| Formula | Space group | System | Theory | Result |
|---|---|---|---|---|
| Nb | Im-3m | (111) surface, 12.3 Å film | optB88-vdW | density of states N(E) averaged over approximately E<sub>F</sub> ± 0.2 eV 1.101 states/eV per atom |
| LaRhSi<sub>3</sub> | No. 107 | - | r²SCAN | density of states N(E) averaged over approximately E<sub>F</sub> ± 0.2 eV 0.334 states/eV per atom |
| Heusler MnNi<sub>2</sub>Si | - | - | PBE | density of states N(E) averaged over approximately E<sub>F</sub> ± 0.2 eV 0.682 states/eV per atom; Fermi velocity averaged over the Fermi surface 3.959 10⁵ m/s; spin polarisation of the electronic states near the Fermi level -28.84 %; largest on-site spin moment 3.316 μ_B |
| IrInBi(110) | No. 216 | 4.6 Å thick film | PW91 | density of states N(E) averaged over approximately E<sub>F</sub> ± 0.2 eV 0.636 states/eV per atom |